We ran transition-state theory on r²SCAN+rVV10 on the reaction N-H* + MoCl5 → N-MoCl4* + HCl at a full inhibitor layer of benzenethiol (bound by PhSH + NH2* → C6H5S* + NH3; 3.4 per nm²) on a-Si<sub>3</sub>N<sub>4</sub> slab terminated by NH<sub>2</sub> (4.3 nm⁻²) and NH (4.3 nm⁻²) (cell footprint 1.16 nm², gas pressure set to 10 Pa) (remark: not checked against measurements; its edge-sharing tetrahedra may be unusually reactive; one patch of a glass that a learned potential made; the slab has a lower form; with estimated vibrations) and found that its log10 of the prefactor of the reaction from the adsorbed state in s⁻¹ (400 °C) is 10.7 and its log10 of the rate constant of the reaction from the adsorbed state in s⁻¹ (400 °C) is -8.9.